| Formula | Symmetry | Method | Surface energy [J/m²] |
|---|---|---|---|
| Fe3Co7(110) slab | No. 123 | r²SCAN | 2.58 |